First-principles data

Task: estimate the r2SCAN result for Br$_{Se}$ in Cu$_{2}$CdSnS$_{2}$Se$_{2}$ [C2] (1 of 8 replaced).
Answer: energy of substitution 0.43 eV

Q: What does vdW-DF-cx give for Mo$_{W}$ (site 2 of 2) in WIrRh$_{2}$ [Amm2] (1 of 8 replaced) (remark: doubtful: it includes the strain energy of another functional's geometry)?
A: The energy of substitution is 0.08 eV.

Task: estimate the PBEsol result for C$_{O}$ in Ti$_{3}$Cu$_{3}$O [Fd-3m] (1 of 4 replaced).
Answer: energy of substitution 3.48 eV

Task: estimate the HSE06 result for W$_{Hf}$ in Hf$_{6}$Zr$_{2}$N [Fm-3m] (1 of 24 replaced).
Answer: energy of substitution 1.46 eV

Q: What does SevenNet-l3i5 (machine-learned potential) give for W$_{Ti}$ in ScTiIrCo [F-43m] (1 of 8 replaced)?
A: The energy of substitution is 1.63 eV.

Task: estimate the AM05 result for Se substituting for O (site 1 of 4) in Sr2GeO4 [P21/c] (1 in 16) (remark: doubtful: it includes the strain energy of another functional's geometry).
Answer: energy of substitution 3.25 eV

Task: estimate the OFR2 result for W substituting for Hf in HfRuGa5 [P4/mmm] (1 in 4) (remark: doubtful: it includes the strain energy of another functional's geometry).
Answer: energy of substitution 2.69 eV

Q: What does r2SCAN give for Sb$_{S}$ (site 6 of 6) in Cd$_{4}$Hg$_{3}$S$_{6}$Se [P1] (1 of 12 replaced)?
A: The energy of substitution is 2.06 eV.

Task: estimate the MS-B86bl result for Sb$_{Ge}$ in CdGePAs [C2] (1 of 10 replaced) (remark: doubtful: it includes the strain energy of another functional's geometry).
Answer: energy of substitution 1.13 eV

Q: What does PBEsol give for Mn$_{Rh}$ in RuRhCo [P3m1] (1 of 9 replaced)?
A: The energy of substitution is -0.01 eV.

Q: What does PBEsol give for Cd substituting for Hg in Hg4ZnSeTe4 [I-4] (1 in 12)?
A: The energy of substitution is -0.51 eV.

Task: estimate the SG4 result for Hg$_{In}$ (2-fold site) in IrIn$_{3}$ [P4$_{2}$/mnm] (1 of 24 replaced) (remark: doubtful: it includes the strain energy of another functional's geometry).
Answer: energy of substitution -0.02 eV

Q: What does PET-OMat-S (machine-learned potential) give for Ga$_{As}$ in Ag$_{3}$AsS$_{4}$ [Pmn2$_{1}$] (1 of 4 replaced)?
A: The energy of substitution is -0.71 eV.

Q: What does TM give for Cl$_{I}$ in ZrIBr$_{2}$ [Ama2] (1 of 8 replaced) (remark: doubtful: it includes the strain energy of another functional's geometry)?
A: The energy of substitution is -0.81 eV.

Q: What does PBEsol give for Bi substituting for Ca in rock-salt CaO [Fm-3m] (1 in 16)?
A: The energy of substitution is 6.34 eV.

Q: What does BEEF-vdW give for Se$_{S}$ (site 1 of 3) in La$_{3}$MnGaS$_{7}$ [P6$_{3}$] (1 of 14 replaced) (remark: not the ground state; doubtful: it includes the strain energy of another functional's geometry)?
A: The energy of substitution is 0.54 eV.

Task: estimate the HSE06 result for Pd$_{Cu}$ in LaCu$_{2}$Al$_{3}$ [P6/mmm] (1 of 18 replaced) (remark: doubtful: it includes the strain energy of another functional's geometry).
Answer: energy of substitution -1.67 eV

Q: What does PBEsol give for Pd$_{Rh}$ in BaRhPt$_{2}$Ga$_{4}$ [R-3m] (1 of 4 replaced)?
A: The energy of substitution is 0.05 eV.

Q: What does MACE-MPA-0 (machine-learned potential) give for Hf$_{Cu}$ in Cu$_{2}$Al$_{3}$ [P-3m1] (1 of 12 replaced)?
A: The energy of substitution is 1.62 eV.

Q: What does PBEsol give for S substituting for P in Mo3P [C2] (1 in 8)?
A: The energy of substitution is 0.85 eV.

Task: estimate the r2SCAN result for Ag$_{Mg}$ in MgMnAu$_{2}$ [P4/mmm] (1 of 8 replaced).
Answer: energy of substitution 0.95 eV

Task: estimate the r2SCAN result for O$_{H}$ (site 1 of 3) in FrRb$_{4}$H$_{5}$ [Immm] (1 of 15 replaced).
Answer: energy of substitution -1.33 eV

Task: estimate the PET-OMat-S (machine-learned potential) result for Bi$_{Sb}$ in CaPtSb [Pnma] (1 of 8 replaced).
Answer: energy of substitution 0.65 eV

Task: estimate the vdW-DF-C09 result for Ni$_{Cu}$ in PdCuF$_{6}$ [R-3] (1 of 4 replaced) (remark: doubtful: it includes the strain energy of another functional's geometry).
Answer: energy of substitution -1.06 eV

Task: estimate the r2SCAN result for Sn$_{W}$ (site 1 of 3) in W$_{2}$N$_{3}$ [Cm] (1 of 12 replaced).
Answer: energy of substitution 7.68 eV

Q: What does r²SCAN+rVV10 give for In$_{Si}$ in Mg$_{2}$GeSiN$_{4}$ [Pmn2$_{1}$] (1 of 4 replaced)?
A: The energy of substitution is 5.36 eV.

Q: What does r2SCAN give for Mg$_{Na}$ (site 1 of 2) in C14 Laves phase Na$_{2}$Ba [P6$_{3}$/mmc] (1 of 24 replaced)?
A: The energy of substitution is 0.09 eV.

Task: estimate the BLYP result for Pb$_{Ag}$ in Ag$_{2}$O$_{3}$ [Fdd2] (1 of 12 replaced).
Answer: energy of substitution -2.32 eV

Task: estimate the HSE06 result for Al$_{Si}$ in Ti$_{3}$SiN$_{2}$ [P6$_{3}$/mmc] (1 of 8 replaced).
Answer: energy of substitution -0.08 eV

Task: estimate the r²SCAN+rVV10 result for K substituting for Ba (next to 2 Ag and 10 Ga) in Ba2AgGa3 [Fmmm] (1 in 8) (remark: doubtful: it includes the strain energy of another functional's geometry).
Answer: energy of substitution 1.45 eV

Q: What does PET-OMat-S (machine-learned potential) give for Ba$_{Sr}$ in Sr$_{2}$Pd$_{6}$BSi [R-3m] (1 of 8 replaced)?
A: The energy of substitution is 0.43 eV.

Q: What does HSE06 give for Bi$_{S}$ in In$_{2}$S$_{3}$ [R-3c] (1 of 18 replaced) (remark: doubtful: it includes the strain energy of another functional's geometry)?
A: The energy of substitution is 2.85 eV.